DFT results

When the H interstitial near the amorphous HfO₂/monolayer WS₂ interface (0.4 Å into the monolayer WS2 from interface 1, bonded to 1 O at charge +1, bonded to 1 Hf at charge -1, Fermi level at the VBM of monolayer WS2, against H2 molecules) is calculated with r²SCAN+rVV10 (remark: one site in one model; not checked against measurements), the formation energy (charge +1) is -1.77 eV and the formation energy (charge 0) is 1.76 eV.

When a bilayer of GaSe-type In2SSe (S-In-In-Se from the bottom) on InSe sliding from AbbA BaaB to AbbA CbbC stacking (anion positions in capital letters, lowest plane first, strained to remove the lattice mismatch) is calculated with optB86b-vdW (remark: not checked against measurements; sensitive to the choice of valence shells), the interlayer binding energy (in AbbA CbbC stacking) is 19.03 meV/Å², the sliding barrier (out of AbbA CbbC stacking) is 24.01 meV per unit cell, the sliding barrier per area (out of AbbA CbbC stacking) is 1.749 meV/Å², the sliding barrier (out of AbbA BaaB stacking) is 17.14 meV per unit cell and the peak interlayer shear stress (out of AbbA CbbC stacking) is 384 MPa.

We ran PBEsol on r²SCAN geometries on Si substituted at the Ta position in non-crystalline Ir₄₅Ta₅₅ (mean value over the sites sampled) (remark: not checked against measurements; a learned potential made the glass; only 2 sites gave a value; sites were chosen for an easy hop of the host's atom) and found that its binding energy to a neighbouring Ta vacancy (positive if they attract) is -0.65 eV and its barrier to hop into a neighbouring Ta vacancy is 0.50 eV.

We ran hybrid DFT (HSE06) on Al at the Ga position paired with a native O interstitial in ZnGaInO₄ (P2/m) (cation-ordered structure, total magnetic moment 1 μB for q = +1 and 0 μB for q = 0) (remark: such energies were too low in their lab check) and found that its vertical emission energy if radiative (electron capture at charge +1) is 0.77 eV and its vertical photoionization energy (hole release from charge +1) is 2.25 eV.

We ran HISS on Hf substituting for Zn near the a-HfO₂/a-InGaZn₄O₇ interface (7.0 Å into the amorphous InGaZn4O7 from interface 1, at a site bonded to 4 O, Fermi level at the VBM of amorphous InGaZn4O7, against hcp Hf and hcp Zn) (remark: one site in one model; a hybrid's energy for a metal is a doubtful reference; not checked against measurements) and found that its formation energy (charge +2) is -11.47 eV.

We ran r²SCAN on HSE06 geometries on Ru on Zr's site in monoclinic ZrO2 (P21/c) (charge -3, spin 1/2, about C1 symmetry, nucleus: O with 3 Zr at 2.07 to 2.16 Å, 2.99 Å from the atom with the most spin) (remark: this charge is never the stable one; in a test radical the isotropic part was over 25% off the all-electron value) and found that its isotropic ¹⁷O hyperfine coupling a is -20.5 MHz and its axial ¹⁷O hyperfine coupling b (A∥ = a + 2b) is -3.71 MHz.

When a single Co adatom on the Ta(110) surface whose outermost layer is one-quarter Bi is calculated with r²SCAN+rVV10 (remark: this method missed its lab check on metal adatoms; functionals disagree on its spin; the added element's arrangement is assumed; one such structure, met by chance), the adsorption energy from the free atom, once it has entered or rearranged the surface is -5.765 eV.

We ran LAK on r²SCAN geometries on InAlP2 (P-4m2) with Be on 6.25% of the In sites (6.8×10²⁰ cm⁻³) (ordered alloy, periodic array of neutral dopants, at the undoped r2SCAN lattice, no spin-orbit coupling) (remark: the same calculation in HSE06 missed its lab check) and found that its optical effective mass of the holes is 0.706 m_e and its unscreened plasma energy is 1.15 eV.

We ran TASK on a regular Si-Si bond with added OH near the interface of Si4O5N2 on Si(001) (depth in Si = 1.0 Å, relative to interface 1) (remark: one site in one model; shallow levels aren't counted; a lower structure may be missing; the defect moves or rebonds away from this site) and found that its stable charge with the Fermi level at the VBM of Si is 1 e and its stable charge with the Fermi level at the CBM of Si is -1 e.

When a C atom (in CH3Cl2Si; bonded to 3 H and Si) of reacted SiMeCl3 (split into CH3Cl2Si (on Hf and O) and Cl (on Hf)) on hydroxylated monoclinic HfO₂(1̄11) surface (2.3 terminal OH/nm², 2.3 bridging OH/nm²) (surface coverage 0.76 nm⁻²) is calculated with r²SCAN+rVV10 (remark: other products may be lower), the bond length C-H is 1.09 Å, the bond length C-Si is 1.83 Å and the height above the adsorbate-free surface's top heavy atom is 2.8 Å.

We ran r²SCAN+rVV10 on the reaction S-S + HBr → S-Br + H-S of one molecule with one S-S bond in amorphous GeS2 (at one 2.06 Å bond picked for a low product, with the attacked S bonded to 1 S and 1 Ge, and the leaving S to 1 S and 1 Ge at an angle of 114° to the bond, in the product) (remark: a learned potential made the glass) and found that its Bader charge of the attacked S is -0.25 e, its Bader charge of the leaving S is -0.37 e, its Bader charge of the molecule's Br is -0.08 e and its Bader charge of the transferred H is 0.04 e.

When Mg on In's site next to Si on In's site in zinc-blende InP (F-43m) (charge 0, Cs symmetry, local vibrational mode: the 11th highest of 12 found about its light atoms, in a phonon gap) is calculated with DFT (r2SCAN) (remark: further local modes may be missing), the share of the mode's kinetic energy (on a P 2.32 Å from the defect's Si, the lower in share of 2 such) is 0.03 and the angle of the motion from a ⟨110⟩ direction (for the defect's Mg) is 8 degrees.

We ran r²SCAN with semicore states on an O atom (bonded to 1 In, 1 Ga and 1 Zn at 1.89 to 2.10 Å) in non-crystalline In–Ga–Zn oxide with [In]:[Ga]:[Zn] = 2:1:3 (quenched sample no. 5, free of defects) (remark: such values missed their lab check; a learned potential made the glass) and found that its quadrupole coupling C_Q of ¹⁷O is 5.21 MHz.

When isolated Zr atom on a suspended pristine InSe monolayer (in its adsorbed configuration) is calculated with r²SCAN+rVV10 (remark: the spin state depends on the k-mesh), the Hirshfeld moment of Zr is 2.32 μB and the net spin moment is 4 μB.

When the etch step (*N)2(*NH)SiCl + HF(g) + H2O(g) → (*N)2SiClF + *NH2 + H2O(g) (HF breaking the Si-N back bond (to *NH), with H2O as the proton's relay) on (0001)-oriented β-Si₃N₄ capped with Cl and NH at respective areal densities of 6.0 and 6.0 per nm² (cell area 1.50 nm²) is calculated with r²SCAN+rVV10 (remark: this method missed its lab check on barriers; a lower path may exist; the path runs on past a lower adduct), the activation barrier (from the adsorbed state) is 2.14 eV, the transition-state energy (relative to the separated reactants) is 1.39 eV and the reverse barrier (from an intermediate) is 1.18 eV.

When Ga₂O₃ (R3̄c) (α-Al2O3 structure type, tensile axis ∥ [101̄0], other σ_ij = 0) is calculated with DFT (r2SCAN), the transverse strain (perpendicular to the load and to [-12-10], at 12.5% tensile strain) is -0.1 %.

We ran r²SCAN+rVV10 on Pca2₁ Hf₀.₇₅Zr₀.₂₅O₂ with 6.25% Al on cation sites, compensated by vacancies on 1.56% of O sites (zero stress, one Hf₂₃Zr₇Al₂O₆₃ SQS supercell, coherent switching, oxygen moving across the cation planes, Pbcm pathway) (remark: this method missed its lab check; real films switch at far lower fields) and found that its intrinsic coercive field from the path's steepest slope (forward) is 18.1 MV/cm and its intrinsic coercive field from the path's steepest slope (backward) is 15.9 MV/cm.

When Li on Al's site next to Sc on Al's site in wurtzite AlN (P63mc) (charge -1, spin 1/2, about Cs symmetry, nucleus: Al with 4 N at 1.85 to 1.91 Å, 1.85 Å from the atom with the most spin, mean of 2 alike) is calculated with PBEsol on HSE06 geometries (remark: the isotropic part lacks core polarization), the isotropic ²⁷Al hyperfine coupling a is -17.2 MHz and the axial ²⁷Al hyperfine coupling b (A∥ = a + 2b) is 0.76 MHz.

When a single adatom of Pd at a step of type A (square microfacet) on Al(111) is calculated with RPBE (remark: the same calculation in r2SCAN+rVV10 missed its lab check on metal adatoms; the adatom is metastable, as it's lower once it enters or rearranges the surface), the adsorption energy at the step's foot, from the free atom (negative if bound) is -4.457 eV.

We ran HSE06-D3(BJ)//r²SCAN+rVV10 with a ωB97M-V cluster correction on the etch step (*Ge)2(*GeH)Ge(OH) + HBr(g) → (*Ge)2(*GeH)GeBr + H2O(g) (HBr replacing OH) on Ge(100)-(2×1), with one OH and one H on each dimer, and every OH on the same side of the row (at the Ge that starts bonded to O at 1.80, Ge at 2.44, Ge at 2.45 and Ge at 2.52 Å, whose 1.80 Å bond breaks, 1.28 nm² cell) (remark: r2SCAN+rVV10 missed its lab check on barriers; a higher saddle may lie on the way; the saddle covers only a later part of the step; the saddle covers only part of the step) and found that its reverse barrier (from the adsorbed products) is 0.74 eV.

We ran DFT-PBEsol on H diffusion along the Σ9 (221)[1-10] symmetric tilt grain boundary in fcc Ir (remark: the same calculation in r2SCAN missed its lab check) and found that its segregation energy from its most stable site in bulk Ir (negative if bound) is -0.82 eV.

When Ti (P6₃/mmc) is calculated with DFT (r2SCAN) (remark: not checked against measurements), the bulk ballistic conductance per area at 300 K (along [11-20]) is 0.612 ×10¹⁵ S/m².

We ran DFT-PBEsol on polar orthorhombic (Pca21) ZrO2 with La on 6.25% of the cation sites and Nb on 6.25% of the cation sites (clamped to the polar phase's (001) plane at -2% biaxial strain, in its own lowest orientation, one quasi-random Zr28La2Nb2O64 cell) (remark: not checked against measurements) and found that its shortest edge of the pseudocubic cell is 4.985 Å, its middle edge of the pseudocubic cell is 5.172 Å and its longest edge of the pseudocubic cell is 5.299 Å.

We ran DFT-PBEsol on the band of the bend of CH bonded to two C and Pt (mixed with the C-C stretch of CH bonded to two C and Pt; antisymmetric deformation of CH3 bonded to Pt; the highest in wavenumber of 5 such; one mode per cell) at the reacting site after the step Pt(MeCp)Me3 → C9H15Pt* + H* (Pt(MeCp)Me3 dissociates at a C-H bond of the ring's methyl) on (2×2)-O/Ru(0001), 0.25 ML in hcp hollow sites (1.0 nm² surface cell) (remark: not checked against measurements; the product may have lower forms) and found that its infrared intensity (per cell, field normal to the surface) is 11 km/mol.